DFT results

compound, space group, theory, remark, result, observed
Y5Sb4Se (010) surface, Immm, r²SCAN, "on (010), nearest to Sb and Y", r²SCAN barrier height ΔE‡ for dissociating adsorbed NH3 1.56 eV; r2SCAN NH3(g) dissociative chemisorption barrier 0.49 eV; r2SCAN dissociative adsorption energy of NH3 (adjacent fragments) 0.49 eV; r2SCAN transition-state energy for NH3 dissociation 0.49 eV, -
rock-salt titanium(III) nitride, Fm-3m, optB86b-vdW, -, density 5.45 g/cc; energy above the lowest-energy combination of other phases -77 meV per atom; DOS at the Fermi level 0.42 per eV per atom, density 5.43 g/cm³ (theoretical density)
tristrontium dinitride (Sr3N2), Ia-3, r²SCAN, -, density 4.20 g/cc; energy above the lowest-energy combination of other phases 20 meV per atom; cohesion energy 3.65 eV/atom, -
Pb16O15S, Cm, HSE06+D3, -, computed band-gap energy (incl. SOC) 2.33 eV; density 9.73 g/cc; energy above the lowest-energy combination of other phases 40 meV per atom, -
Sc15InW16N48, R3, r2SCANh, -, volume per atom 11.5 Å³/atom, -
Bi14MoO24, P1, r²SCAN, -, STH level depth 1.56 eV; self-trapped hole (STH) binding energy 0.625 eV, -
PuRu2Si2, I4/mmm, r²SCAN, -, density 9.89 g/cc; energy above the lowest-energy combination of other phases -138 meV per atom; cohesion energy 5.87 eV/atom; DOS at the Fermi level 0.45 per eV per atom, -
Cu4MnSe4, I-42m, r2SCAN+rVV10, -, maximum on-site magnetic moment 3.76 μB; μ0M 0.22 T; magnitude of the spin polarisation of the Fermi-level density of states 47 %; ferromagnetic stabilization energy relative to the lowest competing magnetic order 21 meV per magnetic atom, -
Ag2HgSnTe3S, Cm, HSE06, -, computed bandgap energy 0.56 eV, -
NaAuPb2, Cmcm, r²SCAN, -, bulk elastic modulus 40 GPa, -
β-tin germanium, I41/amd, r²SCAN, -, total magnetic moment per atom 0.00 μ_B/atom, -
Ti3TaIn2C2, P3m1, "RPA on RPBE's orbitals, for r2SCAN+rVV10's lowest face", -, surface energy γ (RPA) 2.05 J/m2, -
strontium tellurate (SrTeO4), Pbcn, DD-RSH-CAM with spin-orbit coupling, -, computed bandgap energy 6.61 eV, -
PbBi4S7, Cm, a fit to the RPA's screening (on r2SCAN's bands), -, inverse screening length μ 1.21 Å⁻¹, -
Bi24PtSb7S48, P1, r2SCAN+rVV10, -, volume per atom 26.1 Å³/atom, -
Al72O71N24Se, Cm, r²SCAN, -, total magnetic moment per atom 0.00 μ_B/atom, -